DFT results

crystal  symmetry  theory  remark  ΔEf [eV per atom]
Ba2LuO3F  P4/nmm  DFT-HSE06  -  -3.35
trigonal Ba₂EuSb₂ (barium europium antimonide)  P3̄m1, no. 164  DFT-HSE06  doubtful: it includes the strain energy of another functional's geometry  -1.14